First-principles data

LDA predicts that monoclinic CdHg5S2Se2Te2 (space group C2) has a computed E_gap of 0.00 eV. r²SCAN+D3(BJ) gives a sheet of GaSF (space group R3m) (1 layer) a computed E_gap of 4.12 eV. HISS predicts that the (11-20) face of rhombohedral V3Mo2 (space group R-3m) (4.2 Å slab) has a computed E_gap of 0.00 eV. HSE06 gives orthorhombic SnGe3 (space group Cmcm) a computed E_gap of 0.00 eV. LDA gives tetragonal Pb3Sn2SeTe4 (space group I4/mmm) a computed E_gap of 0.00 eV. HSE06 predicts that monoclinic VSnS4 (space group P21/c) has a computed E_gap of 0.00 eV. PBEsol gives the (010) face of monoclinic Sc2Mn2Ga2C (space group C2/m) (8.2 Å slab) a computed E_gap of 0.00 eV. r2SCAN gives a (100)-oriented film of AgBS2 (approximately 13 Å thick, indexed in the unit cell of the ordered structure) a computed E_gap of 1.70 eV. r2SCAN gives rhombohedral AgCu2Al4 (space group R-3m) a computed E_gap of 0.00 eV. HISS gives the (010) face of monoclinic Al5NAs4 (space group Cm) (3.8 Å slab) a computed E_gap of 3.05 eV. WC predicts that rhombohedral RhPt (space group R-3m) has a computed E_gap of 0.00 eV. PBEsol gives the (110) face of tetragonal LaScPd2 (space group P4/mmm) (9.5 Å slab) a computed E_gap of 0.00 eV.